Relaxed structures from a DFT study of Sn(NMe2)4 adsorbed on θ-TaN(0001), with a full layer of NH in the places of the next N

They can include metastable forms and reference structures, such as a clean host or a free molecule. Learned potentials proposed many of the starting structures, and made any amorphous part.

A slab (C8H36N52SnTa48), relaxed in r2SCAN+rVV10 with the first 36 atoms held:
145
Lattice="10.1499 0 0 -5.0749 8.79 0 0 0 35" pbc="T T F"
Ta 0 0 5
Ta 5.075 0 5
Ta 2.537 1.465 5
Ta 7.612 1.465 5
Ta 0 2.93 5
Ta 5.075 2.93 5
Ta -2.537 4.395 5
Ta 2.537 4.395 5
Ta 0 5.86 5
Ta 5.075 5.86 5
Ta -2.537 7.325 5
Ta 2.537 7.325 5
N 3.383 0 6.44
N 8.458 0 6.44
N 0.846 1.465 6.44
N 5.921 1.465 6.44
N -1.692 2.93 6.44
N 3.383 2.93 6.44
N 0.846 4.395 6.44
N 5.921 4.395 6.44
N -1.692 5.86 6.44
N 3.383 5.86 6.44
N -4.229 7.325 6.44
N 0.846 7.325 6.44
Ta 0 0 7.88
Ta 5.075 0 7.88
Ta 2.537 1.465 7.88
Ta 7.612 1.465 7.88
Ta 0 2.93 7.88
Ta 5.075 2.93 7.88
Ta -2.537 4.395 7.88
Ta 2.537 4.395 7.88
Ta 0 5.86 7.88
Ta 5.075 5.86 7.88
Ta -2.537 7.325 7.88
Ta 2.537 7.325 7.88
N 8.457 0 9.313
N 0.846 1.465 9.312
N 5.92 1.464 9.313
N -1.692 2.93 9.313
N 3.383 2.93 9.313
N 0.845 4.394 9.313
N 5.92 4.395 9.313
N -1.692 5.859 9.313
N 3.383 5.86 9.313
N 0.845 7.324 9.313
N 5.92 7.324 9.312
N -1.691 8.789 9.312
Ta 10.149 -0.001 10.769
Ta 2.538 1.464 10.768
Ta 7.612 1.464 10.77
Ta -0.001 2.929 10.771
Ta 5.074 2.929 10.77
Ta 2.537 4.394 10.77
Ta 7.611 4.394 10.77
Ta -0.001 5.858 10.77
Ta 5.074 5.859 10.771
Ta -2.539 7.323 10.768
Ta 2.536 7.324 10.77
Ta 0 8.789 10.771
N 8.459 -0.001 12.175
N 0.848 1.466 12.174
N 5.92 1.464 12.176
N -1.691 2.93 12.176
N 3.383 2.929 12.174
N 0.846 4.393 12.176
N 5.919 4.395 12.176
N -1.692 5.86 12.174
N 3.383 5.861 12.176
N 0.844 7.325 12.177
N 5.917 7.326 12.174
N -1.692 8.786 12.174
Ta -0.002 0.005 13.633
Ta 2.543 1.462 13.632
Ta 7.612 1.464 13.637
Ta 0 2.928 13.646
Ta 5.073 2.928 13.637
Ta 2.538 4.395 13.636
Ta 7.611 4.394 13.636
Ta -0.001 5.856 13.639
Ta 5.074 5.86 13.644
Ta -2.543 7.319 13.632
Ta 2.535 7.325 13.638
Ta -0.002 8.788 13.646
N 8.46 0 14.871
N 0.857 1.463 14.867
N 5.926 1.471 14.871
N 3.381 2.933 14.87
N 8.452 2.934 14.871
N 0.852 4.398 14.876
N 5.922 4.39 14.871
N -1.69 5.862 14.871
N 3.38 5.864 14.875
N -4.229 7.335 14.865
N 0.846 7.321 14.878
N -1.7 8.784 14.864
H 0.97 1.474 15.873
H 5.946 1.505 15.881
H 3.341 2.934 15.882
H 8.431 2.952 15.881
H 0.879 4.422 15.888
H 5.938 4.375 15.882
H -1.683 5.905 15.882
H 3.355 5.865 15.887
H 0.86 7.302 15.89
H -4.28 7.428 15.873
H -1.759 8.701 15.871
H 3.414 8.773 15.882
H 5.187 0.109 17.24
H -0.118 3.176 17.348
H 4.99 5.66 17.315
H -0.605 1.488 17.376
H 3.968 1.357 17.476
H -3.469 6.075 17.558
H 3.254 7.281 17.8
C 4.443 0.495 17.95
C -0.111 2.266 17.963
C 5.687 6.152 18.006
H -0.319 6.613 18.002
N 5.302 7.548 18.156
N -1.611 8.25 18.232
N 1.264 1.893 18.253
H 2.005 3.854 18.31
C 3.92 7.661 18.589
H 4.987 0.836 18.849
C -0.978 7.056 18.764
H 3.645 8.7 18.779
Sn 1.637 0 18.931
H -0.712 2.472 18.866
C 1.956 2.964 18.954
H 5.674 5.589 18.954
H -1.718 6.304 19.043
H 2.982 2.676 19.195
H 3.702 7.08 19.502
H -0.358 7.256 19.654
H 1.459 3.266 19.891
H 3.792 0.223 21.005
N -3.338 8.587 20.973
H 4.74 8.372 21.235
C 2.905 0.352 21.63
C 0.53 0.005 21.748
H 2.807 1.425 21.865
H 0.318 1.068 21.955
H -1.985 8.62 22.578
H -4.462 8.29 22.721

A slab (C8H36N52SnTa48), relaxed in r2SCAN+rVV10 with the first 36 atoms held:
145
Lattice="10.1499 0 0 -5.0749 8.79 0 0 0 35" pbc="T T F"
Ta 0 0 5
Ta 5.075 0 5
Ta 2.537 1.465 5
Ta 7.612 1.465 5
Ta 0 2.93 5
Ta 5.075 2.93 5
Ta -2.537 4.395 5
Ta 2.537 4.395 5
Ta 0 5.86 5
Ta 5.075 5.86 5
Ta -2.537 7.325 5
Ta 2.537 7.325 5
N 3.383 0 6.44
N 8.458 0 6.44
N 0.846 1.465 6.44
N 5.921 1.465 6.44
N -1.692 2.93 6.44
N 3.383 2.93 6.44
N 0.846 4.395 6.44
N 5.921 4.395 6.44
N -1.692 5.86 6.44
N 3.383 5.86 6.44
N -4.229 7.325 6.44
N 0.846 7.325 6.44
Ta 0 0 7.88
Ta 5.075 0 7.88
Ta 2.537 1.465 7.88
Ta 7.612 1.465 7.88
Ta 0 2.93 7.88
Ta 5.075 2.93 7.88
Ta -2.537 4.395 7.88
Ta 2.537 4.395 7.88
Ta 0 5.86 7.88
Ta 5.075 5.86 7.88
Ta -2.537 7.325 7.88
Ta 2.537 7.325 7.88
N 3.383 -0.001 9.313
N 8.457 0 9.313
N 0.846 1.465 9.313
N 5.921 1.465 9.313
N -1.692 2.929 9.313
N 3.383 2.929 9.313
N 0.845 4.394 9.312
N 5.92 4.395 9.313
N -1.693 5.86 9.312
N 3.383 5.86 9.313
N -4.229 7.324 9.313
N 0.846 7.325 9.312
Ta 2.536 1.463 10.771
Ta 7.612 1.464 10.771
Ta -0.001 2.928 10.771
Ta 5.074 2.929 10.768
Ta 2.536 4.394 10.769
Ta 7.611 4.394 10.769
Ta -0.001 5.859 10.767
Ta 5.074 5.86 10.771
Ta -2.539 7.324 10.771
Ta 2.537 7.324 10.771
Ta -0.001 8.789 10.77
Ta 5.074 8.789 10.769
N 0.846 1.466 12.176
N 5.921 1.465 12.174
N -1.691 2.93 12.177
N 3.383 2.928 12.173
N 0.845 4.394 12.173
N 5.919 4.396 12.174
N -1.693 5.859 12.173
N 3.381 5.86 12.177
N -4.229 7.324 12.176
N 0.845 7.324 12.174
N -1.692 8.788 12.177
N 3.381 8.788 12.176
Ta 5.076 0 13.635
Ta 10.148 -0.001 13.628
Ta 2.537 1.463 13.643
Ta 7.612 1.463 13.643
Ta -0.001 2.929 13.647
Ta 5.074 2.928 13.631
Ta 2.537 4.39 13.633
Ta 7.607 4.394 13.635
Ta -0.003 5.857 13.624
Ta 5.072 5.86 13.642
Ta -2.539 7.322 13.646
Ta 2.535 7.324 13.648
N 3.387 0 14.878
N 8.466 0.003 14.871
N 0.845 1.459 14.871
N 5.917 1.471 14.872
N -1.693 2.935 14.878
N 3.389 2.934 14.871
N 0.849 4.406 14.863
N 5.918 4.391 14.871
N -1.686 5.857 14.863
N 3.38 5.857 14.878
N 0.836 7.322 14.863
N 5.915 7.332 14.87
H 8.507 0.008 15.881
H 0.839 1.435 15.882
H 5.893 1.501 15.883
H -1.705 2.971 15.89
H 3.421 2.96 15.883
H 5.912 4.37 15.883
H 0.917 4.515 15.868
H -1.63 5.763 15.871
H 3.36 5.827 15.89
H 0.721 7.318 15.869
H -4.247 7.367 15.88
H -1.651 8.787 15.89
H 6.872 0.116 17.237
H 6.512 5.904 17.315
H 1.823 2.729 17.351
H 0.117 3.152 17.372
H -2.43 7.166 17.511
H 2.29 7.235 17.468
H 7.043 3.613 17.836
C 1.763 8.066 17.943
H 4.652 0.847 17.969
C 1.039 3.203 17.957
C -2.853 6.277 17.986
N -1.835 5.249 18.146
N 1.404 4.587 18.215
N 0.379 7.714 18.208
H 3.474 4.258 18.259
C 7.724 4.005 18.607
C 4.711 0.056 18.732
H -1.663 3.244 18.786
H 2.317 8.37 18.849
H 0.92 2.6 18.874
C 2.683 4.667 18.904
Sn -0.047 5.856 18.903
H -3.334 6.569 18.935
H -1.384 8.565 19
H 2.946 5.705 19.126
H 7.134 4.12 19.531
H 5.178 0.502 19.627
H 2.707 4.102 19.85
N -0.146 6.032 20.948
H 1.182 7.656 20.965
H -1.289 4.291 21.226
C 0.902 6.803 21.587
C -0.502 4.86 21.725
H 1.815 6.218 21.793
H 0.348 4.179 21.907
H 0.549 7.198 22.549
H -0.888 5.161 22.708

A slab (C8H36N52SnTa48), relaxed in r2SCAN+rVV10 with the first 36 atoms held:
145
Lattice="10.1499 0 0 -5.0749 8.79 0 0 0 35" pbc="T T F"
Ta 0 0 5
Ta 5.075 0 5
Ta 2.537 1.465 5
Ta 7.612 1.465 5
Ta 0 2.93 5
Ta 5.075 2.93 5
Ta -2.537 4.395 5
Ta 2.537 4.395 5
Ta 0 5.86 5
Ta 5.075 5.86 5
Ta -2.537 7.325 5
Ta 2.537 7.325 5
N 3.383 0 6.44
N 8.458 0 6.44
N 0.846 1.465 6.44
N 5.921 1.465 6.44
N -1.692 2.93 6.44
N 3.383 2.93 6.44
N 0.846 4.395 6.44
N 5.921 4.395 6.44
N -1.692 5.86 6.44
N 3.383 5.86 6.44
N -4.229 7.325 6.44
N 0.846 7.325 6.44
Ta 0 0 7.88
Ta 5.075 0 7.88
Ta 2.537 1.465 7.88
Ta 7.612 1.465 7.88
Ta 0 2.93 7.88
Ta 5.075 2.93 7.88
Ta -2.537 4.395 7.88
Ta 2.537 4.395 7.88
Ta 0 5.86 7.88
Ta 5.075 5.86 7.88
Ta -2.537 7.325 7.88
Ta 2.537 7.325 7.88
N 3.383 -0.001 9.313
N 8.458 0 9.313
N 0.845 1.464 9.313
N 5.92 1.464 9.313
N 3.382 2.929 9.313
N 8.458 2.929 9.313
N 0.846 4.395 9.313
N 5.92 4.395 9.312
N -1.692 5.86 9.313
N 3.383 5.86 9.313
N -4.23 7.324 9.313
N 0.845 7.324 9.313
Ta 2.537 1.463 10.77
Ta 7.611 1.463 10.771
Ta -0.001 2.928 10.769
Ta 5.074 2.929 10.769
Ta 2.537 4.394 10.77
Ta 7.611 4.393 10.769
Ta -0.001 5.859 10.77
Ta 5.074 5.859 10.77
Ta -2.539 7.323 10.77
Ta 2.536 7.324 10.77
Ta -0.001 8.788 10.771
Ta 5.074 8.788 10.771
N 8.457 0.001 12.176
N 0.846 1.463 12.175
N 5.919 1.464 12.176
N 3.382 2.929 12.175
N 8.458 2.928 12.175
N 0.846 4.394 12.175
N 5.92 4.395 12.174
N -1.692 5.858 12.174
N 3.382 5.859 12.176
N 0.845 7.324 12.176
N 5.919 7.323 12.175
N -1.693 8.789 12.175
Ta 2.536 1.463 13.639
Ta 7.608 1.463 13.644
Ta 0.001 2.927 13.634
Ta 5.074 2.929 13.632
Ta 2.537 4.392 13.64
Ta 7.611 4.393 13.634
Ta -0.001 5.857 13.639
Ta 5.073 5.858 13.641
Ta -2.54 7.321 13.635
Ta 2.536 7.325 13.635
Ta -0.001 8.788 13.642
Ta 5.073 8.787 13.64
N 8.459 0.001 14.875
N 0.844 1.465 14.873
N 5.915 1.47 14.874
N -1.686 2.934 14.863
N 3.387 2.93 14.869
N 0.846 4.395 14.873
N 5.924 4.394 14.868
N -1.691 5.859 14.872
N 3.381 5.864 14.869
N -4.228 7.326 14.873
N 0.847 7.322 14.873
N -1.695 8.787 14.869
H 8.46 0.006 15.888
H 0.831 1.479 15.885
H 5.846 1.514 15.884
H 3.426 2.913 15.88
H -1.658 2.964 15.871
H 0.851 4.397 15.885
H 5.94 4.385 15.88
H -1.69 5.864 15.884
H 3.366 5.888 15.879
H -4.225 7.336 15.886
H 0.868 7.314 15.884
H -1.721 8.763 15.879
H 2.751 1.364 17.295
H -0.247 8.684 17.26
H 4.192 4.406 17.42
H 7.292 2.183 17.472
H 5.309 5.751 17.704
H -1.897 3.616 17.89
C 4.429 5.221 18.109
H 3.59 5.933 18.089
C 5.062 0.331 18.239
H 8.913 1.992 18.157
C 7.99 2.59 18.208
C 3.111 1.738 18.263
N 4.566 1.699 18.307
H 6.148 0.308 18.359
H 2.747 2.762 18.377
H 2.639 1.122 19.048
H -0.453 8.465 19.009
N 7.429 2.539 19.542
N 4.626 4.727 19.455
Sn 5.431 2.881 19.732
H 5.926 6.313 20.052
H -1.547 4.167 20.279
C 5.016 5.78 20.373
C 8.317 3.132 20.526
H 4.214 6.528 20.452
H -0.905 2.547 20.593
H 5.194 5.375 21.372
H 7.85 3.137 21.513
N 5.085 2.52 21.701
H 6.589 1.058 21.812
H 3.369 3.729 21.75
H 4.968 0.446 22.195
H 3.058 2.031 22.164
C 5.64 1.315 22.286
C 3.787 2.854 22.253
H 3.878 3.09 23.322
H 5.828 1.465 23.358

A slab (C8H36N52SnTa48), relaxed in rev-vdW-DF2 with the first 36 atoms held:
145
Lattice="10.1844 0 0 -5.0922 8.8199 0 0 0 35.119" pbc="T T F"
Ta 0 0 5.017
Ta 5.092 0 5.017
Ta 2.546 1.47 5.017
Ta 7.638 1.47 5.017
Ta 0 2.94 5.017
Ta 5.092 2.94 5.017
Ta -2.546 4.41 5.017
Ta 2.546 4.41 5.017
Ta 0 5.88 5.017
Ta 5.092 5.88 5.017
Ta -2.546 7.35 5.017
Ta 2.546 7.35 5.017
N 3.394 0 6.462
N 8.487 0 6.462
N 0.849 1.47 6.462
N 5.941 1.47 6.462
N -1.698 2.94 6.462
N 3.395 2.94 6.462
N 0.849 4.41 6.462
N 5.941 4.41 6.462
N -1.698 5.88 6.462
N 3.394 5.88 6.462
N -4.243 7.35 6.462
N 0.849 7.35 6.462
Ta 0 0 7.907
Ta 5.092 0 7.907
Ta 2.546 1.47 7.907
Ta 7.638 1.47 7.907
Ta 0 2.94 7.907
Ta 5.092 2.94 7.907
Ta -2.546 4.41 7.907
Ta 2.546 4.41 7.907
Ta 0 5.88 7.907
Ta 5.092 5.88 7.907
Ta -2.546 7.35 7.907
Ta 2.546 7.35 7.907
N 3.395 -0.001 9.344
N 8.486 0 9.344
N 0.849 1.47 9.344
N 5.941 1.469 9.345
N -1.697 2.94 9.345
N 3.395 2.94 9.344
N 0.849 4.41 9.345
N 5.941 4.41 9.345
N -1.697 5.879 9.345
N 3.395 5.88 9.345
N -4.244 7.349 9.344
N 0.848 7.349 9.345
Ta 10.184 -0.001 10.805
Ta 2.546 1.469 10.805
Ta 7.638 1.469 10.807
Ta 0 2.939 10.807
Ta 5.092 2.938 10.806
Ta 2.546 4.409 10.806
Ta 7.638 4.408 10.806
Ta 0 5.878 10.807
Ta 5.091 5.878 10.807
Ta -2.547 7.348 10.805
Ta 2.545 7.349 10.807
Ta 0 8.818 10.807
N 8.488 -0.001 12.216
N 0.851 1.471 12.215
N 5.941 1.468 12.216
N -1.696 2.94 12.216
N 3.395 2.939 12.214
N 0.849 4.409 12.217
N 5.94 4.41 12.216
N -1.697 5.879 12.215
N 3.395 5.88 12.216
N 0.848 7.35 12.218
N 5.938 7.351 12.215
N -1.697 8.816 12.215
Ta -0.001 0.003 13.678
Ta 2.551 1.466 13.677
Ta 7.639 1.468 13.681
Ta 0.001 2.938 13.689
Ta 5.091 2.937 13.68
Ta 2.546 4.409 13.682
Ta 7.638 4.409 13.68
Ta 0 5.877 13.684
Ta 5.092 5.879 13.688
Ta -2.551 7.345 13.677
Ta 2.545 7.349 13.682
Ta -0.001 8.818 13.69
N 8.488 -0.001 14.922
N 0.86 1.468 14.918
N 5.947 1.476 14.922
N 3.394 2.942 14.921
N 8.483 2.943 14.923
N 0.854 4.412 14.928
N 5.943 4.404 14.92
N -1.696 5.881 14.922
N 3.392 5.882 14.926
N 0.85 7.346 14.928
N -4.244 7.358 14.919
N -1.704 8.814 14.917
H 0.956 1.473 15.935
H 5.967 1.509 15.942
H 3.367 2.937 15.943
H 8.468 2.958 15.943
H 0.872 4.428 15.95
H 5.957 4.383 15.94
H -1.692 5.915 15.943
H 3.373 5.884 15.947
H 0.866 7.333 15.95
H -4.294 7.438 15.938
H -1.761 8.736 15.934
H 3.415 8.803 15.943
H 5.213 0.127 17.345
H 5 5.564 17.445
H -0.58 1.398 17.512
H -0.111 3.108 17.534
H 6.711 5.986 17.641
H 3.969 1.349 17.674
H -0.274 6.601 17.977
H 3.274 7.179 17.959
C 4.465 0.459 18.09
C -0.107 2.175 18.131
C 5.722 6.066 18.117
N 5.336 7.465 18.268
N -1.59 8.21 18.316
N 1.269 1.816 18.451
H 1.969 3.795 18.599
C 3.959 7.575 18.736
C -0.939 6.992 18.774
H 3.678 8.623 18.92
H 5.022 0.754 19.008
H -0.741 2.357 19.028
H -1.672 6.208 19.013
H 5.734 5.502 19.076
Sn -3.426 8.708 19.078
C 1.926 2.872 19.211
H 2.961 2.596 19.463
H 3.762 6.999 19.666
H -0.308 7.145 19.677
H 1.402 3.131 20.156
N -3.284 8.418 21.131
H -1.207 8.791 21.136
H 4.819 8.231 21.432
C 3.005 0.106 21.782
C -4.474 8.627 21.939
H 2.941 1.182 22.054
H 0.428 0.876 22.184
H -1.9 8.366 22.719
H -4.376 8.09 22.902

A slab (C8H36N52SnTa48), relaxed in vdW-DF2 with the first 36 atoms held:
145
Lattice="10.427 0 0 -5.2135 9.03 0 0 0 35.9555" pbc="T T F"
Ta 0 0 5.136
Ta 5.214 0 5.136
Ta 2.606 1.505 5.136
Ta 7.82 1.505 5.136
Ta 0 3.01 5.136
Ta 5.214 3.01 5.136
Ta -2.606 4.515 5.136
Ta 2.606 4.515 5.136
Ta 0 6.02 5.136
Ta 5.213 6.02 5.136
Ta -2.606 7.525 5.136
Ta 2.606 7.525 5.136
N 3.475 0 6.616
N 8.689 0 6.616
N 0.869 1.505 6.616
N 6.083 1.505 6.616
N -1.738 3.01 6.616
N 3.475 3.01 6.616
N 0.869 4.515 6.616
N 6.083 4.515 6.616
N -1.738 6.02 6.616
N 3.475 6.02 6.616
N -4.345 7.525 6.616
N 0.869 7.525 6.616
Ta 0 0 8.095
Ta 5.214 0 8.095
Ta 2.606 1.505 8.095
Ta 7.82 1.505 8.095
Ta 0 3.01 8.095
Ta 5.214 3.01 8.095
Ta -2.606 4.515 8.095
Ta 2.606 4.515 8.095
Ta 0 6.02 8.095
Ta 5.213 6.02 8.095
Ta -2.606 7.525 8.095
Ta 2.606 7.525 8.095
N 8.688 -0.001 9.566
N 0.868 1.505 9.566
N 6.082 1.504 9.566
N -1.738 3.009 9.566
N 3.475 3.01 9.566
N 0.868 4.514 9.566
N 6.082 4.514 9.566
N -1.738 6.019 9.566
N 3.475 6.019 9.566
N 0.868 7.524 9.566
N 6.081 7.524 9.566
N -1.738 9.029 9.566
Ta 2.606 1.504 11.063
Ta 7.819 1.504 11.065
Ta -0.001 3.009 11.066
Ta 5.213 3.008 11.065
Ta 2.606 4.514 11.065
Ta 7.819 4.513 11.064
Ta -0.001 6.018 11.066
Ta 5.212 6.018 11.065
Ta -2.608 7.523 11.063
Ta 2.605 7.524 11.066
Ta -0.001 9.028 11.066
Ta 5.212 9.029 11.064
N 0.87 1.504 12.505
N 6.082 1.503 12.507
N -1.738 3.009 12.507
N 3.474 3.009 12.506
N 0.868 4.513 12.508
N 6.081 4.514 12.506
N -1.739 6.019 12.506
N 3.475 6.019 12.508
N 0.867 7.524 12.509
N 6.079 7.525 12.505
N -1.739 9.026 12.505
N 3.475 9.028 12.507
Ta -0.002 0.002 14.007
Ta 2.611 1.501 14.005
Ta 7.82 1.503 14.009
Ta -0.001 3.007 14.015
Ta 5.211 3.007 14.009
Ta 2.606 4.514 14.011
Ta 7.818 4.514 14.008
Ta 0 6.016 14.013
Ta 5.212 6.019 14.014
Ta -2.612 7.519 14.005
Ta 2.604 7.523 14.012
Ta -0.002 9.028 14.017
N 0.878 1.503 15.255
N 6.087 1.509 15.261
N 3.474 3.01 15.26
N 8.684 3.013 15.259
N 0.872 4.514 15.267
N 6.083 4.509 15.258
N -1.738 6.02 15.261
N 3.474 6.021 15.265
N -4.347 7.532 15.254
N 0.868 7.522 15.268
N -1.746 9.022 15.253
N 3.475 9.029 15.261
H 0.958 1.512 16.269
H 6.103 1.529 16.276
H 3.451 3.006 16.278
H 8.667 3.027 16.275
H 0.883 4.522 16.285
H 6.093 4.494 16.274
H -1.737 6.048 16.278
H 3.463 6.019 16.282
H 0.875 7.515 16.286
H 6.039 7.594 16.269
H -1.794 8.954 16.266
H 3.489 9.015 16.278
H 5.278 0.265 17.846
H -0.683 1.42 17.918
H 5.23 5.659 17.912
H -0.272 3.134 17.96
H 3.973 1.436 18.06
H -3.515 6.144 18.125
H 3.426 7.243 18.312
C 4.481 0.59 18.527
C -0.228 2.198 18.532
H -0.253 6.956 18.519
C 5.917 6.207 18.57
N 5.476 7.617 18.649
N -1.676 8.501 18.731
N 1.188 1.876 18.808
H 1.821 3.885 18.942
C 4.066 7.696 19.084
H 3.75 8.733 19.208
C -0.982 7.312 19.263
H -0.836 2.339 19.444
H 4.963 0.933 19.46
H 5.926 5.694 19.546
H -1.687 6.501 19.456
Sn -3.571 8.956 19.496
C 1.835 2.974 19.558
H 2.879 2.736 19.773
H 3.869 7.161 20.028
H -0.432 7.509 20.198
H 1.333 3.212 20.511
N -3.452 8.661 21.606
H 3.802 0.195 21.692
H 4.904 8.298 21.863
C 2.89 0.293 22.286
C -4.701 8.801 22.376
H 2.721 1.365 22.483
H 0.218 0.82 22.556
H -2.143 8.838 23.255
H -4.582 8.325 23.359
